the reaction HCOOH* → COOH* + H* on Mo(321) precovered with 9.0 CO per nm² (1.11 nm² cell) was studied in harmonic transition-state theory on r2SCAN+rVV10//rev-vdW-DF2 (remark: the same calculation in rev-vdW-DF2 missed its lab check on clean surfaces' barriers; the surface itself rearranges; the layer has a lower arrangement that the search missed; the layer rearranges into a higher form than its reference, and a lower one may exist; the search may have missed a lower arrangement of the layer), where its log10 kf(200 °C) in s⁻¹ equals 7.2, its log10 kf(300 °C) in s⁻¹ equals 8.1 and its log10 kf(400 °C) in s⁻¹ equals 8.8.
the reaction [CH3][N]1[Si]2[N]([CH3])[C]12[CH3]* → cyclo[C(CH3)(NCH3)N(CH3)Si]* on Co(0001) was studied in harmonic transition-state theory on optB88-vdW//rev-vdW-DF2 (remark: the same calculation in rev-vdW-DF2 missed its lab check on barriers; further bonds break past the saddle), where its log10 kf(200 °C) in s⁻¹ equals 1.9, its log10 kf(300 °C) in s⁻¹ equals 3.4 and its log10 kf(400 °C) in s⁻¹ equals 4.4.
the elementary step SiH3CH3* → CH3* + SiH3* over the Si termination of CoSi2(111) in the presence of preadsorbed cobalt (5.4 atoms/nm²) (1.12 nm² cell) was studied in harmonic transition-state theory on RPBE//rev-vdW-DF2 (remark: an adsorbed state may be short-lived; it may split as it lands; only an estimate, as no saddle converged), where its log10 kf(200 °C) in s⁻¹ equals 3.1, its log10 kf(300 °C) in s⁻¹ equals 4.6 and its log10 kf(400 °C) in s⁻¹ equals 5.6.
Within harmonic transition-state theory on RPBE//rev-vdW-DF2, the reaction SiHCl3* → SiHCl2* + Cl* on Si-terminated C54-TiSi2(111) precovered with 3.9 (Cp) per nm² (1.82 nm² cell) (remark: the layer has a lower arrangement that the search missed; the reactant is unbound in this method, so this means little) is found to have a log10 kf(200 °C) in s⁻¹ of -21.3, a log10 kf(300 °C) in s⁻¹ of -15.5 and a log10 kf(400 °C) in s⁻¹ of -11.5.